Simulation summary

| Compound | Space group | Case | Functional | Remark | Result |
|---|---|---|---|---|---|
| MnFeCo₂ | P4/mmm | (001) face, Co-terminated, with Fe beneath and, on the other side, Mn-terminated, with Co beneath | r2SCAN | - | mean surface energy γ 2.35 J m-2; mean direction-averaged surface stress (tensile positive) 2.1 N/m |
| scheelite-type KReO₄ | - | (101) face, K-terminated, with O beneath, from the bulk band edges | HSE06 | - | E_vac − E_VBM 7.75 eV |
| alpha-Ta2C | P-3m1 | neutral C vacancy, C-rich | r2SCAN | - | formation energy of the unrelaxed defect 3.60 eV; total magnetic moment change ΔM 0.0 μ_B |
| Hf5S8 | C2/m | (11-1) surface, ending in 2 S over 2 Hf | r2SCAN | - | surface energy per unit area 0.50 J m-2 |
| AgZn₂InTe₄ | I-42m | In-site Sn (Sn(In)) | r2SCAN+rVV10 with HSE06 band edges | - | emission FWHM at 300 K for hole capture in charge state 0 0.26 eV |
| Cd2Ge2As3P | C2 | self-trapped hole | r2SCAN+rVV10 | no self-trapped carrier was found | energy gain upon self-trapping 0.00 eV |
| Mg6SnO8 | Fm-3m | Mg on Sn's site | r2SCAN with HSE06 band edges | further charges may be stable; The perfect crystal gains by a distortion that a defect or a carrier set off in another calculation, so it is probably unstable at 0 K, and these numbers are for the undistorted form | double acceptor level (−/2−) above E_v 2.59 eV; double acceptor level (−/2−) below E_c 2.98 eV |
| Ni3Cu | R-3m | (10-11) surface, ending in half a plane of Cu over Ni | r2SCAN | - | on-site magnetic moment μ of the outermost Ni atoms 0.80 μ_B |